First-principles data

wurtzite AlN with 8.33% Mg and 8.33% Zr on the cation sublattice, (0001) film at +3% biaxial strain, one quasi-random Al40Mg4Zr4N48 cell, uniform polarization reversal through the layered hexagonal structure; DFT (LDA) (remark: not checked against measurements); energy barrier for polarization reversal 104.0 meV per formula unit; ΔE between final and initial polarization states, E_final − E_initial, with dopants kept on their original sites -0.9 meV per formula unit; Psp (half the switching charge along c) 105.2 μC/cm²
HfO₂:Li (Pca2₁, 6.25% cation-site substitution, 4.69% of O sites vacant for charge balance), stress-free, one quasi-random Hf30Li2O61 cell, uniform polarization reversal with oxygen crossing the cation planes, through Pbcm; HSE06 on r2SCAN+rVV10 geometries (remark: not checked against measurements); energy barrier for polarization reversal 194.7 meV per formula unit
polar orthorhombic (Pca21) ZrO₂ with Ce on 6.25% of the cation sites, (001) film at +2% biaxial strain, one quasi-random Zr30Ce2O64 cell, uniform polarization reversal with the polar and spacer layers swapping roles; HSE06 on r2SCAN+rVV10 geometries (remark: not checked against measurements; the band's highest image may be no saddle); energy barrier for polarization reversal 32.1 meV per formula unit
w-Al₀.₆₇Sc₀.₃₃N:Y with Y at 16.7% of cation sites, (0001) film at +3% biaxial strain, one quasi-random Al24Sc16Y8N48 cell, lowest unconstrained path found for polarization reversal in 48 formula units; r2SCAN+rVV10 (remark: not checked against measurements); energy barrier for polarization reversal 22.7 meV per formula unit
wurtzite GaN with 25% Ca and 25% Ge on the cation sublattice, stress-free, one quasi-random Ga24Ca12Ge12N48 cell, uniform polarization reversal through the layered hexagonal structure; DFT (LDA) (remark: not checked against measurements); energy barrier for polarization reversal 311.5 meV per formula unit; ΔE between final and initial polarization states, E_final − E_initial, with dopants kept on their original sites 7.1 meV per formula unit; Psp (half the switching charge along c) 120.7 μC/cm²
polar orthorhombic Hf₀.₅Zr₀.₅O₂ (S.G. 29, Pca21), 1.56% O site vacancies, uncompensated, (111) film at -2% biaxial strain, one quasi-random Hf16Zr16O63 cell, uniform polarization reversal with oxygen crossing the cation planes, through Pbcm; DFT-PBEsol (remark: not checked against measurements); energy barrier for polarization reversal 124.1 meV per formula unit; ΔE between final and initial polarization states, E_final − E_initial, with dopants kept on their original sites 2.8 meV per formula unit; Psp (half the switching charge along c) 64.1 μC/cm²
wurtzite AlN with Ca on 16.7% of the cation sites and Si on 16.7% of the cation sites, (0001) film at -3% biaxial strain, one quasi-random Al32Ca8Si8N48 cell, uniform polarization reversal through the layered hexagonal structure; r2SCAN+rVV10 (remark: not checked against measurements); energy barrier for polarization reversal 610.0 meV per formula unit; ΔE between final and initial polarization states, E_final − E_initial, with dopants kept on their original sites -11.2 meV per formula unit; Psp (half the switching charge along c) 141.6 μC/cm²
w-BeO:Zn with Zn at 41.7% of cation sites, stress-free, one quasi-random Be28Zn20O48 cell, uniform polarization reversal through the layered hexagonal structure; DFT (r2SCAN) (remark: not checked against measurements); energy barrier for polarization reversal 245.0 meV per formula unit; ΔE between final and initial polarization states, E_final − E_initial, with dopants kept on their original sites 0.7 meV per formula unit
Se-substituted polar orthorhombic Hf₀.₅Zr₀.₅O₂ (Pca2_1) with Se on 3.12% of the anion sites, stress-free, one quasi-random Hf16Zr16O62Se2 cell, lowest unconstrained path found for polarization reversal in 32 formula units; DFT (LDA) (remark: not checked against measurements; the path passes a structure below both polar states); energy barrier for polarization reversal 25.5 meV per formula unit
polar orthorhombic (Pca21) Hf0.5Zr0.5O2 with S on 6.25% of the anion sites, stress-free, one quasi-random Hf16Zr16O60S4 cell, uniform polarization reversal with oxygen crossing the cation planes, through Pbcm; HSE06 on r2SCAN+rVV10 geometries (remark: not checked against measurements); energy barrier for polarization reversal 83.1 meV per formula unit
wurtzite GaN with 8.33% Zn and 8.33% Zr on the cation sublattice, (0001) film at 0% biaxial strain, one quasi-random Ga40Zn4Zr4N48 cell, lowest unconstrained path found for polarization reversal in 48 formula units; r2SCAN+rVV10 (remark: not checked against measurements); energy barrier for polarization reversal 103.4 meV per formula unit
ZrO₂:(La,F) in the polar Pca2₁ phase, 6.25% cation-site La and 3.12% anion-site F, stress-free, one quasi-random Zr30La2O62F2 cell, uniform polarization reversal with oxygen crossing the cation planes, through Pbcm; DFT (r2SCAN) (remark: not checked against measurements); energy barrier for polarization reversal 144.3 meV per formula unit; ΔE between final and initial polarization states, E_final − E_initial, with dopants kept on their original sites 5.6 meV per formula unit; Psp (half the switching charge along c) 67.8 μC/cm²
cation-codoped polar orthorhombic HfO₂ containing Si (6.25% of cation sites) and Ti (6.25% of cation sites), stress-free, one quasi-random Hf28Si2Ti2O64 cell, uniform polarization reversal with the polar and spacer layers swapping roles; DFT-PBEsol (remark: not checked against measurements; the polar phase is strongly distorted); energy barrier for polarization reversal 22.6 meV per formula unit; ΔE between final and initial polarization states, E_final − E_initial, with dopants kept on their original sites 1.2 meV per formula unit; Psp (half the switching charge along c) 33.8 μC/cm²
Hf₀.₅Zr₀.₅O₂:Sr (Pca2₁, 3.12% cation-site substitution, 1.56% of O sites vacant for charge balance), (001) film at -3% biaxial strain, one quasi-random Zr16Hf15SrO63 cell, uniform polarization reversal with the polar and spacer layers swapping roles; HSE06 on r2SCAN+rVV10 geometries (remark: not checked against measurements); energy barrier for polarization reversal 62.9 meV per formula unit
Hf₀.₅Zr₀.₅O₂:Be (Pca2₁, 3.12% cation-site substitution, 1.56% of O sites vacant for charge balance), (001) film at -2% biaxial strain, one quasi-random Zr16Hf15BeO63 cell, uniform polarization reversal with the polar and spacer layers swapping roles; DFT (r2SCAN) (remark: not checked against measurements); energy barrier for polarization reversal 58.3 meV per formula unit; ΔE between final and initial polarization states, E_final − E_initial, with dopants kept on their original sites 13.1 meV per formula unit; Psp (half the switching charge along c) 52.0 μC/cm²
Hf₀.₂₅Zr₀.₇₅O₂:Al (Pca2₁, 6.25% cation-site substitution, 1.56% of O sites vacant for charge balance), stress-free, one quasi-random Zr23Hf7Al2O63 cell, lowest unconstrained path found for polarization reversal in 32 formula units; DFT (LDA) (remark: not checked against measurements); energy barrier for polarization reversal 29.6 meV per formula unit
polar orthorhombic (Pca21) HfO2 with Al on 6.25% of the cation sites and W on 3.12% of the cation sites, stress-free, one quasi-random Hf29Al2WO64 cell, uniform polarization reversal with oxygen crossing the cation planes, through Pbcm; DFT (r2SCAN) (remark: not checked against measurements); energy barrier for polarization reversal 175.0 meV per formula unit; ΔE between final and initial polarization states, E_final − E_initial, with dopants kept on their original sites 6.6 meV per formula unit; Psp (half the switching charge along c) 79.7 μC/cm²
polar orthorhombic (Pca21) Hf0.5Zr0.5O2 with Eu on 6.25% of the cation sites and compensating vacancies on 1.56% of the O sites, stress-free, one quasi-random Hf15Zr15Eu2O63 cell, lowest unconstrained path found for polarization reversal in 32 formula units; r2SCAN+rVV10 (remark: not checked against measurements); energy barrier for polarization reversal 41.5 meV per formula unit
cation-codoped polar orthorhombic HfO₂ containing Ca (3.12% of cation sites) and W (3.12% of cation sites), stress-free, one quasi-random Hf30CaWO64 cell, uniform polarization reversal with the polar and spacer layers swapping roles; DFT (LDA) (remark: not checked against measurements; the band's highest image may be no saddle; another path to the same state is lower); energy barrier for polarization reversal 116.0 meV per formula unit
HfO₂:Sc (Pca2₁, 6.25% cation-site substitution, 1.56% of O sites vacant for charge balance), (001) film at +1% biaxial strain, one quasi-random Hf30Sc2O63 cell, uniform polarization reversal with oxygen crossing the cation planes, through Pbcm; HSE06 on r2SCAN+rVV10 geometries (remark: not checked against measurements); energy barrier for polarization reversal 198.2 meV per formula unit
Hf₀.₅Zr₀.₅O₂:Ca (Pca2₁, 6.25% cation-site substitution, 3.12% of O sites vacant for charge balance), (111) film at +2% biaxial strain, one quasi-random Hf15Zr15Ca2O62 cell, uniform polarization reversal with the polar and spacer layers swapping roles; DFT (r2SCAN) (remark: not checked against measurements); energy barrier for polarization reversal 32.6 meV per formula unit; ΔE between final and initial polarization states, E_final − E_initial, with dopants kept on their original sites 25.6 meV per formula unit; Psp (half the switching charge along c) 36.4 μC/cm²
HfO₂:Sr (Pca2₁, 6.25% cation-site substitution, 3.12% of O sites vacant for charge balance), (111) film at -2% biaxial strain, one quasi-random Hf30Sr2O62 cell, uniform polarization reversal with the polar and spacer layers swapping roles; HSE06 on r2SCAN+rVV10 geometries (remark: not checked against measurements); energy barrier for polarization reversal 69.8 meV per formula unit
wurtzite GaN with 4.17% Be and 4.17% Hf on the cation sublattice, stress-free, one quasi-random Ga44Be2Hf2N48 cell, uniform polarization reversal through the layered hexagonal structure; DFT-PBEsol (remark: not checked against measurements); energy barrier for polarization reversal 410.4 meV per formula unit; ΔE between final and initial polarization states, E_final − E_initial, with dopants kept on their original sites -1.1 meV per formula unit; Psp (half the switching charge along c) 132.8 μC/cm²
polar orthorhombic (Pca21) ZrO2 with Mg on 3.12% of the cation sites, compensating vacancies on 1.56% of the O sites and uncompensated vacancies on 1.56% of the O sites, stress-free, one quasi-random Zr31MgO62 cell, lowest unconstrained path found for polarization reversal in 32 formula units; DFT (LDA) (remark: not checked against measurements; may be too high; a path that begins at a vacancy wasn't tried); energy barrier for polarization reversal 29.8 meV per formula unit
polar orthorhombic Pca21 phase of HfO₂ codoped with nitrogen on 3.12% and fluorine on 3.12% of the anion sites, stress-free, Hf32O60N2F2 cell, uniform polarization reversal through the tetragonal structure; DFT (LDA) (remark: not checked against measurements; the tetragonal structure is distorted); energy barrier for polarization reversal 81.7 meV per formula unit; ΔE between final and initial polarization states, E_final − E_initial, with dopants kept on their original sites -0.1 meV per formula unit; Psp (half the switching charge along c) 53.7 μC/cm²
polar orthorhombic (Pca21) Hf0.5Zr0.5O2 with Ba on 3.12% of the cation sites and compensating vacancies on 1.56% of the O sites, (111) film at +1% biaxial strain, one quasi-random Zr16Hf15BaO63 cell, lowest unconstrained path found for polarization reversal in 32 formula units; HSE06 on r2SCAN+rVV10 geometries (remark: not checked against measurements; the saddle is unconfirmed); energy barrier for polarization reversal 40.1 meV per formula unit
polar orthorhombic (Pca21) Hf₀.₂₅Zr₀.₇₅O₂ with Si on 3.12% of the cation sites, stress-free, one quasi-random Zr24Hf7SiO64 cell, lowest unconstrained path found for polarization reversal in 32 formula units; HSE06 on r2SCAN+rVV10 geometries (remark: not checked against measurements); energy barrier for polarization reversal 5.6 meV per formula unit
ZrO₂:La (Pca2₁, 6.25% cation-site substitution, 1.56% of O sites vacant for charge balance), (001) film at +1% biaxial strain, one quasi-random Zr30La2O63 cell, lowest unconstrained path found for polarization reversal in 32 formula units; DFT (LDA) (remark: not checked against measurements); energy barrier for polarization reversal 23.3 meV per formula unit
wurtzite-type ZnO containing Ge at 4.17% of cation sites and charge-balancing cation vacancies at 4.17% of cation sites, stress-free, one quasi-random Zn44Ge2O48 cell, lowest unconstrained path found for polarization reversal in 48 formula units; DFT (LDA) (remark: not checked against measurements); energy barrier for polarization reversal 42.1 meV per formula unit